DFT results

Within PET-OMat-S (machine-learned potential), FeNaI4 (I-4, no. 82) is found to have a formation energy of -0.7 eV per atom.
Within SevenNet-l3i5 (machine-learned potential), BaMg2AgZn (I4mm) is found to have a formation energy of -0.2 eV per atom.
NbZr3C2N2 (P-6m2, no. 187) was studied in PBEsol, where its formation energy equals -1.3 eV per atom.
Within PBEsol, ordered Sc0.5In0.25Ga0.25N (R-3m, no. 166) is found to have a formation energy of -1.0 eV per atom.
Within MS2, GaBr2I (P63/mmc) (remark: doubtful: it includes the strain energy of another functional's geometry) is found to have a formation energy of -0.3 eV per atom.
GaLiSTe (I2_12_12_1, no. 24) was studied in PET-OMAD-S+D3(BJ) (machine-learned potential), where its formation energy equals -0.8 eV per atom.
Within HSE06, Ti3Ta6Mo2W (Immm) is found to have a formation energy of 0.0 eV per atom.
Rb3O4F (I4/mmm) was studied in SevenNet-l3i5 (machine-learned potential), where its formation energy equals -1.3 eV per atom.
MoTi3Ge2 (P4/mmm, no. 123) was studied in PET-MAD-S 1.6 (machine-learned potential), where its formation energy equals -0.5 eV per atom.
Within r2SCAN+rVV10, NiCu2 (C2/m) is found to have a formation energy of 0.0 eV per atom.
Within RPA@r2SCAN, AuWTi (P-3m1, no. 164) is found to have a formation energy of 0.0 eV per atom.
Within MACE-MPA-0 (machine-learned potential), Rh2CuAl (Fm-3m) is found to have a formation energy of -0.5 eV per atom.
Al2In2N3P (Pmm2, no. 25) was studied in LDA, where its formation energy equals -0.7 eV per atom.
ordered In0.4Al0.6P (Imm2, no. 44) was studied in BLYP+D3(BJ) (remark: doubtful: it includes the strain energy of another functional's geometry), where its formation energy equals -0.6 eV per atom.
Cd6STe5 (C222) was studied in PET-OMAD-S (machine-learned potential), where its formation energy equals -0.4 eV per atom.
Within r2SCAN+SOC, Ga3In2BAs6 (Pmm2, no. 25) is found to have a formation energy of -0.2 eV per atom.